When NiAgSi4 (P4/mmm, No. 123) (-2% (001) biaxial strain) is calculated with GGA-PBE, the calculated band gap Eg is 0.00 eV.
When a sheet of BaSiCS is calculated with GGA-PBEsol (remark: doubtful: the gap is so narrow that the bands may be crossed or inverted), the calculated band gap Eg is 0.08 eV.
We ran r2SCAN meta-GGA on AgCu5Al2 (R-3m, No. 166) and found that its calculated band gap Eg is 0.00 eV.
We ran HSEsol on Sn6S5Se (P-3m1, No. 164) (at the lattice parameters of Pb6S5Se) (remark: doubtful: the step to a band edge, which was taken from another method's bands, may not hold here) and found that its calculated band gap Eg is 0.00 eV.
We ran r2SCAN meta-GGA on Na3TaO8 (I-42m, No. 121) and found that its calculated band gap Eg is 3.40 eV.
We ran DFT-LDA on NaGaSiO4 (I212121) (at 3 GPa) and found that its calculated band gap Eg is 3.57 eV.
We ran PW91 on CoCuIn2 (P-6m2, No. 187) (under 9 GPa) and found that its calculated band gap Eg is 0.00 eV.
We ran PBE+D3 on Ba2HgGa2O6 (R-3m, No. 166) and found that its calculated band gap Eg is 0.68 eV.
We ran GGA-PBEsol on W3Mo2Si10 (Fmmm) (+1.5% uniaxial strain along [100]) and found that its calculated band gap Eg is 0.00 eV.
We ran HSE06@PBE on RbNaCO3 (P3m1, No. 156) (-1.5% strain along the [0001] axis, no transverse cell relaxation) and found that its calculated band gap Eg is 4.78 eV.
When TiO2 (C2/m) is measured, the band gap is 3.0 eV (TiO2 (B), n-type). When TiO2(B) (C2/m) is calculated with GW (G0W0 from PBE), the calculated band gap Eg is 4.44 eV.
When GaSbBN3 (P3m1, No. 156) is calculated with revPBE, the calculated band gap Eg is 0.00 eV.
We ran HSE06 hybrid DFT on TlAlPAs (P3m1, No. 156) and found that its calculated band gap Eg is 0.32 eV.
We ran GW (G0W0 from PBE) on ordered Sn0.25Si0.75C (P-43m, No. 215) (uniaxial [111] strain of +1.6%) and found that its calculated band gap Eg is 2.33 eV.
When Bi2AlFeO6 (R3, No. 146) is calculated with HSEsol (remark: not the ground state), the calculated band gap Eg is 3.16 eV.
When Hf0.5Ti0.5O2 (orthorhombic, Pbcn) is measured, the optical gap is 3.42 eV (nanostructure, nanocrystalline sputtered film, allowed indirect transition, optical transmission). We ran HSEsol on ordered Hf0.5Ti0.5O2 (P-4m2, No. 115) and found that its calculated band gap Eg is 3.91 eV.
When diamond-cubic Ge (Fd-3m) is calculated with HSEsol, the calculated band gap Eg is 0.28 eV.
We ran WC on ordered Ta0.8Nb0.2N (P-6m2, No. 187) and found that its calculated band gap Eg is 0.00 eV.
When HfZrSe4 (P-4m2) is calculated with GGA-PBE, the calculated band gap Eg is 0.31 eV.
When SnGe2O6 (C2, No. 5) (-2.4% (001) biaxial strain) is calculated with PW91, the calculated band gap Eg is 2.73 eV.
We ran GW (G0W0 from PBE) on TiGe (F-43m) and found that its calculated band gap Eg is 0.41 eV.
We ran HSE06@PBE on Ge3Si (R3m) and found that its calculated band gap Eg is 0.78 eV.
When a sheet of MoSe2 (+0.5% uniaxial strain in its plane, at right angles to a shortest lattice vector) is calculated with GGA-PBEsol, the calculated band gap Eg is 1.55 eV.
We ran GGA-PBE on Ge3Si11 (Imm2, No. 44) (under 3 GPa) and found that its calculated band gap Eg is 0.46 eV.
When PbZnTe2 (P63mc, No. 186) is calculated with AM05, the calculated band gap Eg is 0.66 eV.
We ran GGA-PBEsol on CuCdGaO3 (P3m1, No. 156) and found that its calculated band gap Eg is 0.00 eV.
We ran HSE06@PBE on BaAlSiH (P3m1) and found that its calculated band gap Eg is 1.17 eV.
When RbPbI2Br (P4/mmm, No. 123) (under 1.5 GPa) is calculated with GGA-PBEsol, the calculated band gap Eg is 0.90 eV.
When a nanosheet of WPt2Te6 is calculated with HSEsol, the calculated band gap Eg is 0.00 eV.
We ran revPBE on MgCd2ZnSe4 (Imm2) and found that its calculated band gap Eg is 1.17 eV.
When KVH3 (Pm-3m, No. 221) is calculated with HSE06 hybrid DFT, the calculated band gap Eg is 4.22 eV.
In the lab, unstrained TiAl (phase not stated) shows a band gap of 0 eV (metallic, no gap). We ran GGA-PBEsol on gamma-titanium monoaluminide (P4/mmm, No. 123) (uniaxial [100] strain of -2%) and found that its calculated band gap Eg is 0.00 eV.